DFT results

Al8AsP6Sb (No. 38), neutral antisite As on the P sublattice (site 3 of 3), 32-atom cell, from the pure elements
functional: PET-OMat-S+D3(BJ) (machine-learned potential)
formation energy: 0.29 eV

Hg2S4SeZn3 (No. 119), neutral Zn self-interstitial, 30-atom cell, from the pure elements
functional: r2SCAN
formation energy: 1.70 eV

Na2TlPS4 (I-42m), neutral Na vacancy, 32-atom cell, from the pure elements
functional: mBEEF
remark: doubtful: it includes the strain energy of another functional's geometry
formation energy: 3.35 eV

Mo5CuAl2 (P-4m2), neutral Mo vacancy (next to 4 Al, 2 Cu and 8 Mo), 32-atom cell, from the pure elements
functional: HSE06
remark: doubtful: it includes the strain energy of another functional's geometry
formation energy: 2.26 eV